compound  symmetry  system  theory  remark  result
NbCo₂Ni  Pmm2, no. 25  -  DFT (PBE)  -  volume per atom 12.5 A^3/atom
VCr₃B₃C  Amm2, no. 38  ε_biax = -0.8% in the (001) plane  DFT (PBEsol)  -  theoretical energy band gap 0.00 eV
Au₆SnSb  Pmm2, no. 25  lattice parameters set to Cu₆SnSb values  rev-vdW-DF2  -  electronic density of states near the Fermi level (within about 0.2 eV) 0.238 states/eV per atom
Sc2InGaO6  P-3m1  -0.75% uniaxial strain along [0001]  SevenNet-l3i5 (machine-learned potential)  -  volume per atom 12.6 A^3/atom
Pd₂InBi  Pmn2₁, no. 31  -  DFT (PBE)  -  electronic density of states near the Fermi level (within about 0.2 eV) 0.439 states/eV per atom
LiAuSb  P-43m  -  PET-OMAD-S (machine-learned potential)  -  maximum zone-centre phonon frequency ω_max of the modelled cell 305.9 cm-1; relative energy vs. F-43m ordering 100.6 meV/atom
Sc₃GaO₆  R3, no. 146  at 12 GPa  DFT (LDA)  -  volume per atom 10.2 A^3/atom
In2GaP2As  P3m1  -  MACE-MPA-0 (machine-learned potential)  -  bulk modulus 63 GPa
SnWO₅  I4mm, no. 107  at 3 GPa  DFT (LDA)  -  electron band mass 1.24 m₀
Mg₅Cd₃S₈  P222, no. 16  under uniaxial strain of +1% in the [100] direction  DFT (r2SCAN)  -  theoretical energy band gap 2.96 eV
Ti₂W₂Cu  Cm, no. 8  under uniaxial strain of -1% in the [010] direction  DFT (PBEsol)  -  electronic density of states near the Fermi level (within about 0.2 eV) 1.034 states/eV per atom; E_strain 0.673 meV/atom; uniaxial tensile stress (negative in compression) -1.288 GPa
NbMo₂ReS₈  P-6m2, no. 187  ε_biax = -0.8% in the (0001) plane  PBE+D3(BJ)  -  a 3.177 Å; length of lattice vector c 23.79 Å; crystallographic density Dx 5.810 g/cm³; mean distance to the closest neighbouring atom 2.409 Å; minimum first-shell distance around S 2.387 Å; first-shell S bond distance (max.) 2.439 Å
GeSi₃O₈  P3, no. 143  -  DFT (PBEsol)  -  hole effective mass (harmonic mean over directions) 1.905 m₀
HfZr₃O₈  Pm, no. 6  ε_biax = -1.2% in the (001) plane  HSE06@PBE  -  theoretical minimum vertical band gap 6.314 eV
Cd4Se3Te  P4/mmm  -  SevenNet-0 (machine-learned potential)  doubtful: it includes the strain energy of another functional's geometry  heat of formation -0.42 eV/atom
LiPdSi₂  Cmcm, no. 63  -  DFT (r2SCAN)  doubtful: it includes the strain energy of another functional's geometry  heat of formation -0.29 eV/atom